Within r²SCAN, monoclinic LiP (No. 14) is found to have a ΔE<sub>f</sub> of -0.61 eV per atom.
Within r²SCAN, LiCu3Ti5O6 (I4mm) is found to have a ΔE<sub>f</sub> of -2.09 eV per atom.